First-principles data

hybrid DFT (HSE06) run on wadsleyite (Mg2SiO4), (010) slab, half a plane of Mg termination above O, from the bulk band edges finished: ionization energy = 6.7 eV
DFT (r2SCAN) run on CdZnS2(100) surface (P-4m2), ZnS termination above CdS, from the bulk band edges finished: ionization energy = 6.3 eV
hybrid DFT (HSE06) run on Cu2CdSiS4(001) surface (I-42m), half a plane of Cu termination above 2 S, from the bulk band edges finished: ionization energy = 5.6 eV
DFT (r2SCAN) run on RbH2PO2(210) surface (Pnma), H termination above O, from the bulk band edges finished: ionization energy = 6.4 eV
DFT (r2SCAN) run on K2Na2IrO4(10-2) surface (P2_1/c), K termination above Na, from the bulk band edges finished: ionization energy = 2.0 eV
DFT (r2SCAN) run on Sr3Ga3SbSi2O14(10-10) surface (P321), O termination above Sr, from the bulk band edges finished: ionization energy = 7.5 eV
DFT (r2SCAN) run on Mg6GeO8(100) surface (Fm-3m), O termination above Mg4O2, from the bulk band edges finished: ionization energy = 6.0 eV
hybrid DFT (HSE06) run on chalcostibite CuSbS2(010) surface, CuSbS2 termination above CuSbS2, from the bulk band edges finished: ionization energy = 5.6 eV [experiment: CuSbS2 (Pnma): ionisation energy 4.98 eV (XPS)]
hybrid DFT (HSE06) run on K3SmAs2S8(11-1) surface (C2/c), half a plane of K termination above half a plane of K, half a plane of K and 3 S, from the bulk band edges (remark: 4f levels left out) finished: ionization energy = 4.9 eV
hybrid DFT (HSE06) run on LiLa2IrO6(011) surface (P2_1/c), O termination above La, from the bulk band edges finished: ionization energy = 4.8 eV
DFT (r2SCAN) run on NiAlCr4S8(110) surface (F-43m), S (out of CrS2) termination above CrS (out of CrS2), NiAlCr2S4 and CrS2, from the bulk band edges finished: ionization energy = 5.7 eV
r2SCAN+rVV10 run on MnSb2Te4(010) surface (C2/m), MnSb2Te4 termination above MnSb2Te4, from the bulk band edges finished: ionization energy = 4.9 eV
hybrid DFT (HSE06) run on ZnH2Se2O8 (P21/c), (011) surface, ending in O (out of H2O) over O, Se, 2 H (out of H2O) and 2 O, from the bulk band edges finished: ionization energy = 9.9 eV
r2SCAN+rVV10 run on perovskite BaZrS3 (Pnma), (010) surface, ending in BaS over S, from the bulk band edges finished: ionization energy = 4.3 eV
hybrid DFT (HSE06) run on LaC6N9 (Cmcm), (021) surface, ending in N over 2 C, 2 N, N and 2 C, from the bulk band edges finished: ionization energy = 8.0 eV
r2SCAN+rVV10 run on C14H8N2O6U(01-2) surface (P-1), O termination above H, from the bulk band edges finished: ionization energy = 6.1 eV